crystal & space group & functional & result & measured \\
\hline
BiGaHf$_{2}$Ti$_{4}$O$_{16}$ & P2 & G0W0 with spin-orbit coupling & calculated band gap E$_{g}$ 3.30 eV & - \\
D03 TaW$_{3}$ (331) & - & r²SCAN & γ$_{surf}$ 3.66 J/m^2 & - \\
Ni$_{3}$P$_{2}$ & Cmcm & r²SCAN & magnetic moment 0.00 μ_B/atom & - \\
CaLaScHfO$_{6}$ & Pc & r²SCAN & incompressibility 169 GPa & - \\
GaAl$_{3}$Sb$_{3}$As & Pmn2$_{1}$ & HSE06 with spin-orbit coupling & HSE06 direct–fundamental gap difference including SOC 0.14 eV; HSE06 band gap reduction due to spin-orbit coupling 0.19 eV & - \\
CsNb7W2Si18N36 & P-6m2 & r²SCAN & incompressibility 71 GPa & - \\
Cs$_{2}$SnTe$_{4}$ & P$\bar{1}$ & r2SCAN+rVV10 & formation enthalpy -0.74 eV per atom & - \\
Sb$_{8}$Te & P$\bar{3}$m1 & r2SCAN+rVV10 & average volume per atom 29.9 Å3/atom & - \\
LiAlC & P4/nmm & TASK & calculated band gap E$_{g}$ 3.70 eV & - \\
chalcopyrite MgSiAs$_{2}$ (103) & I$\bar{4}$2d & r2SCAN+rVV10 & γ$_{surf}$ 0.97 J/m^2 & - \\
CoIrB$_{4}$ & Pmm2 & r²SCAN & formation enthalpy -0.08 eV per atom & - \\
TeO$_{3}$ & R$\bar{3}$c & DD-r2SCANH with spin-orbit coupling & DD-r²SCANH direct–fundamental gap difference E$_{g}$,dir − E$_{g}$ 0.01 eV & - \\
ScBO$_{3}$ & Cmcm & r²SCAN & crystallographic density D$_{x}$ 3.63 g/cc; energy relative to the most stable decomposition products 28 meV per atom; cohesive energy (E$_{coh}$) 6.99 eV per atom & ScBO3 (calcite type, R-3c): density 3.45 g/cm³ \\
PbMg$_{2}$ZrO$_{6}$ & R3 & r²SCAN & G 69 GPa; Young's modulus E 180 GPa & - \\
BeSi$_{4}$O$_{9}$ & C2 & HSE & calculated band gap E$_{g}$ 7.58 eV & - \\
Ga6Se7 & P3m1 & r2SCAN+rVV10 & crystallographic density D$_{x}$ 5.13 g/cc; cohesive energy (E$_{coh}$) 3.49 eV per atom & - \\
Ca$_{3}$CdO$_{4}$ & I4/mmm & HSE & calculated band gap E$_{g}$ 3.25 eV & - \\
Cs$_{2}$NaTa$_{2}$As$_{4}$O$_{12}$Cl & Fd$\bar{3}$ & r²SCAN & formation enthalpy -2.02 eV per atom & - \\
BaAl$_{2}$Ge$_{2}$ & P$\bar{3}$m1 & r²SCAN & incompressibility 57 GPa & - \\
TlCd$_{2}$O$_{2}$(BO$_{3}$) & P2/m & r²SCAN & Young's modulus E 100 GPa & - \\
RuPtBi$_{6}$ & Pmn2$_{1}$ & r²SCAN & formation enthalpy -0.01 eV per atom & - \\
BaSrSiO$_{4}$ & Pnma & HSE & formation enthalpy -3.08 eV per atom & - \\
Li2LaInSe4 & I-42m & an optimally tuned hybrid (PBE-based) & tuned percentage of short-range HF exchange 33.1 %; spread Ω of the Wannier function used in the optimal tuning 2.37 Å² & - \\
IrPSe & P2$_{1}$3 & r2SCAN+rVV10 & crystallographic density D$_{x}$ 10.21 g/cc; energy relative to the most stable decomposition products 17 meV per atom; cohesive energy (E$_{coh}$) 5.36 eV per atom & density 10.3 g/cm³ (pyrite type, 298 K, ordered, X-ray density) \\